DFT results

Q: What does DFT-r2SCAN give for the B–Sc complex (BC–ScSi) in 4H-SiC (4H polytype, charge 0, on the C site with 4 Si at 1.88 to 1.90 Å and the Si site with 4 C at 1.88 to 1.89 Å, atom: B with 3 Si at 1.91 to 1.96 Å and 1 Sc at 2.22 Å, part of the defect)?
A: The net Bader charge on B in the ground state is -1.96 e.

Task: estimate the r2SCAN on r2SCAN+rVV10 geometries result for a B atom (bonded to 3 F, and to O of the surface) of intact adsorbed BF3 on amorphous HfO2 with 6.7 F per nm² (coverage 0.84 per nm²) (remark: one small patch, and a learned potential made the glass; the surface is metastable, as it has a lower form).
Answer: net Bader charge of the boron atom in the ground state 2.45 e, q_Bader(B) with the core hole (hole charge included) 2.29 e and increase in the adsorbate's Bader electron population with the core hole (an overestimate of the charge transfer) 0.48